DFT results

## VTa₈ (I4/mmm, #139)
PBEsol+DMFT results
calculated band gap: 0.00 eV